Calculated properties

formula, symmetry, system, functional, density of electronic states g(E) within roughly 0.4 eV on either side of the Fermi level [states/eV per atom], spin polarization P close to the Fermi level [%], net μ_spin per cell [Bohr magnetons], maximum site-projected spin moment [Bohr magnetons]
rhombohedral GaNi₂GeO₆, "R3, #146", "Fe on the Ga site, site fraction 1/4", r²SCAN, 0.218, 99.53, 17, 3.988